First-principles data

## α-AlF3(01-12) at its sixfold site, ligand transfer F* + Ga(CH3)3 → CH3* + GaF(CH3)2, which hands CH3 to a top Al atom (originally bonded to 6 F), 1.92 nm² cell
r²SCAN+rVV10 results
remark: this method missed its lab check on barriers; a higher saddle may lie on the way; a more strongly bound state lies off this path; the barrier may be largely the molecule's release from another site; the saddle may be that of another motion
highest overall barrier between any state and a later state, with the desorption step counted: 2.35 eV

## fluorinated monoclinic HfO2(-111), with 18.3 F per nm², ligand transfer F* + Al(CH3)3 → CH3* + AlF(CH3)2, which hands CH3 to a top Hf atom (originally bonded to 5 F and 3 O), 1.31 nm² cell
RPBE//r²SCAN+rVV10 results
remark: r2SCAN+rVV10 missed its lab check on barriers; a higher saddle may lie on the way; a more strongly bound state lies off this path; the starting site has a lower form; the surface is metastable, as it has a lower form
highest overall barrier between any state and a later state, with the desorption step counted: 1.17 eV

## diffusion of O toward the bulk at the Al/Ru-terminated RuAl(110) surface, O coverage 10.5 nm⁻² (8 per cell), least strongly bound atom, lowest-energy subsurface site at depth ≤ 2.15 Å → lowest-energy site at depth 2.15–4.3 Å, others stay on the surface
r²SCAN+rVV10 on rescaled rev-vdW-DF2 geometries results
remark: not checked against measurements; the slab may have a lower magnetic state
effective barrier for the overall process, ZPE not included: 2.13 eV

## amorphous-phase HfOF<sub>2</sub>, ligand transfer F* + SiHCl(CH3)2 → Cl* + SiHF(CH3)2, which hands Cl to a top Hf atom (originally bonded to 6 F), 1.39 nm² supercell
rev-vdW-DF2//r²SCAN+rVV10 results
remark: r2SCAN+rVV10 missed its lab check on barriers; a higher saddle may lie on the way; a more strongly bound state lies off this path; one site of one small amorphous model; the barrier may be largely the molecule's release from another site
highest overall barrier between any state and a later state, with the desorption step counted: 0.90 eV